First-principles data

compound; space group; system; method; density of states within about 0.4 eV of the Fermi energy [states/eV per atom]; degree of spin polarisation around E_F [%]; maximum site-projected spin moment [μB]; E(ε) − E(0) [meV atom⁻¹]; ⟨σ_∥⟩ (tension positive) [GPa]
CrS2; Fd-3m; -3% biaxial strain in the (001) plane; PBEsol; 0.693; 71.80; 2.172; 10.21; -3.266